Simulation summary

compound & system & method & remark & nearest Co neighbour distance from the Al solute [Å] & nearest Si neighbour distance from the Al solute [Å] & Bader charge of solute Al [e] & site volume of the Al solute from Voronoi tessellation [Å³] \\
\hline
substitutional Al on the Si site at the Si-terminated CoSi$_{2}$(111)/Ta-terminated WC-type TaN(0001) coincidence interface & most stable site, one solute atom per 0.86 nm², matched at 7:12 surface cells, rotated by 10.9°, TaN strained by -2.2% and -2.2% & r2SCAN meta-GGA & an idealized interface, with no sites tried inside the TaN & 2.38 & 2.62 & 2.17 & 14.1 \\